Calculated properties

formula & system & theory & remark & isotropic hyperfine coupling a$_{iso}$(¹H) [MHz] & ¹H hyperfine interaction along the principal axis of weakest coupling [MHz] & principal hyperfine parameter A$_{ii}$ of ¹H (second largest in magnitude) [MHz] & ¹H hyperfine coupling tensor principal component (largest in magnitude) [MHz] \\
\hline
low-density amorphous InGaZnO$_{4}$ (5.24 g/cm³) & H atom (neighbours Zn at 1.76 Å (which has 4 O); nearest O at 2.49 and 2.56 Å) with the most spin in its sphere at interstitial H (charge 0; as H on metal; nearest metals Zn at 1.8 Å, In at 2.7 Å, In at 3.0 Å, Zn at 3.4 Å and Zn at 3.5 Å) & r2SCAN & a learned potential made the glass; this form is never the stable one in HSE06 & 1078 & 1075 & 1078 & 1080 \\